DFT (PBEsol) predicts that the (0001) surface of NiCu2 in P-3m1 (12.2 Å film) has a surface energy of 1.75 J/m².
WC predicts that Ga7Zr3(110) in C2/m (7.7 Å thin film) (remark: doubtful: it includes the strain energy of another functional's geometry) has a surface energy of 1.53 J/m².
HSE06 hybrid DFT gives the (110) surface of La3Au2As4 in C2/m (7.9 Å film) (remark: doubtful: it includes the strain energy of another functional's geometry) a surface energy of 0.80 J/m².
EAM (force field) predicts that Cu3Pd3Pt(10-11) in R-3 (11.0 Å thin film) has a surface energy of 2.06 J/m².
PBEsol+D3 predicts that the (0001) surface of BiF3 in P-3c1 (3.6 Å film) (remark: doubtful: it includes the strain energy of another functional's geometry) has a surface energy of 0.50 J/m².
DFT-LDA gives ordered PbS0.2Se0.8(110) in I4/m (13.6 Å thin film) (remark: doubtful: it includes the strain energy of another functional's geometry) a surface energy of 0.41 J/m².
PET-OMat-S (machine-learned potential) gives the (010) surface of HfNiGe in Pnma (7.7 Å film) a surface energy of 1.94 J/m².
HSE06 hybrid DFT predicts that the (10-10) surface of Y2HfN3 in P-3m1 (8.6 Å film) (remark: doubtful: it includes the strain energy of another functional's geometry) has a surface energy of 2.29 J/m².
rev-vdW-DF2 gives Al2Ru5Ta2Ti(110) in P4/mmm (8.7 Å thin film) (remark: doubtful: it includes the strain energy of another functional's geometry) a surface energy of 2.66 J/m².
PET-OMat-S (machine-learned potential) predicts that Mn2B(010) in Fddd (7.1 Å thin film) has a surface energy of 2.93 J/m².
rev-vdW-DF2 gives AuPt4(101) in I4/m (10.0 Å thin film) (remark: doubtful: it includes the strain energy of another functional's geometry) a surface energy of 2.16 J/m².
SevenNet-l3i5 (machine-learned potential) predicts that NiZrSi2(001) in Cmcm (7.6 Å thin film) has a surface energy of 1.34 J/m².
MACE-MPA-0 (machine-learned potential) gives RuTa2Sc(100) in Immm (9.5 Å thin film) a surface energy of 2.34 J/m².
DFT (PBEsol) predicts that In3P2As(10-10) in P6_3mc (10.9 Å thin film) has a surface energy of 0.54 J/m².
DFT (PBEsol) predicts that the (100) surface of SrCa2Ga2 in P4/mbm (12.3 Å film) has a surface energy of 0.68 J/m².
SevenNet-l3i5 (machine-learned potential) gives CuLa3(110) in P4/mmm (7.7 Å thin film) a surface energy of 0.43 J/m².
SevenNet-0 (machine-learned potential) gives the (100) surface of SrHfIr2Al in I-4m2 (8.5 Å film) a surface energy of 1.14 J/m².
MS-PBEl predicts that L12 Ir3Ta(311) in Pm-3m (5.9 Å thin film) (remark: doubtful: it includes the strain energy of another functional's geometry) has a surface energy of 3.70 J/m².
r2SCAN meta-GGA predicts that In6PtSr2(0001) in P-3m1 (12.6 Å thin film) has a surface energy of 0.77 J/m².
PET-MAD-S 1.6 (machine-learned potential) gives Ag3Pt(010) in C2/m (4.2 Å thin film) a surface energy of 1.35 J/m².
PET-OMat-S (machine-learned potential) gives Cu4AgCo(110) in P4mm (7.3 Å thin film) a surface energy of 1.40 J/m².
r2SCAN meta-GGA gives Pd4W(001) in I4/m (7.6 Å thin film) a surface energy of 2.26 J/m².
HSE06 hybrid DFT predicts that Pd2YSi(11-20) in P6_3/mmc (10.6 Å thin film) (remark: doubtful: it includes the strain energy of another functional's geometry) has a surface energy of 1.45 J/m².
PET-OMat-S (machine-learned potential) gives Al5Ni2Co3(110) in P4/mmm (8.0 Å thin film) a surface energy of 1.88 J/m².
r2SCAN meta-GGA gives Li2RbF3(100) in Immm (3.8 Å thin film) a surface energy of 0.46 J/m².
DFT (PBEsol) gives SnFrAs(10-10) in P6_3mc (14.6 Å thin film) a surface energy of 0.42 J/m².
MACE-MPA-0 (machine-learned potential) gives VCuRb2S4(010) in Fddd (6.6 Å thin film) a surface energy of 0.22 J/m².
SevenNet-l3i5 (machine-learned potential) predicts that Zn2CoMn(100) in I4/mmm (7.3 Å thin film) has a surface energy of 1.46 J/m².
HISS gives RhSrAs(001) in P2_13 (6.5 Å thin film) (remark: doubtful: it includes the strain energy of another functional's geometry) a surface energy of 1.04 J/m².
HSE06 hybrid DFT gives ReNbS2Te2(110) in Imm2 (5.1 Å thin film) (remark: doubtful: it includes the strain energy of another functional's geometry) a surface energy of 0.46 J/m².
MACE-MPA-0 (machine-learned potential) predicts that the (11-20) surface of corundum-type In2O3 in R-3c (11.0 Å film) has a surface energy of 1.22 J/m².
r²SCAN+D3(BJ)-ATM predicts that Bi2CaLi2Na2(11-20) in R-3m (12.3 Å thin film) has a surface energy of 0.58 J/m².